DFT results

Ta(110)/wz-Zn0.67Mg0.33O(0001)/Ta(110) heterostructure under short-circuit conditions, 8 cation planes thick, ordered alloy with zigzag chains of the rarer cation, bcc Ta strained to fit the film, single domain, at the interface that the polarization points away from by r2SCAN+rVV10 (remark: not checked against measurements; an interface reacted) → areal density of Mg(film)–Ta(electrode) contacts 11.0 per nm², smallest interatomic separation between film-side Mg and electrode-side Ta 2.89 Å, ⟨d⟩ of Mg(film)–Ta(electrode) contacts 3.22 Å